Ga5N6Sc (space group No. 25), on the lattice of Ga5AlN6 / r²SCAN / bulk modulus: 234 GPa
AlGaRh2Ti2 (space group No. 187) / MACE-MPA-0 (machine-learned potential) / bulk modulus: 162 GPa
AgMgPt3Si (space group No. 160) / PET-OMAD-S (machine-learned potential) / bulk modulus: 171 GPa
Y4Ir7Si6 (space group Im-3m) / PBEsol / bulk modulus: 181 GPa
PtS4Sn (space group No. 74) / PET-OMat-S (machine-learned potential) / bulk modulus: 44 GPa
In2N6Sc3Y (space group No. 38) / PET-OMAD-S (machine-learned potential) / bulk modulus: 180 GPa
Mg5S2SeTe2 (space group No. 12) / MACE-MPA-0 (machine-learned potential) / bulk modulus: 52 GPa
CdPbSn2Te4 (space group No. 10) / PET-OMAD-S (machine-learned potential) / bulk modulus: 43 GPa